Simulation summary

We ran DFT-HSE06 on Hg8S6TeSe (Pm, no. 6) and found that its energy relative to the composition-weighted average of Hg4S3Se and Hg4S3Te in their Pmn21 forms is 1.933 meV per atom.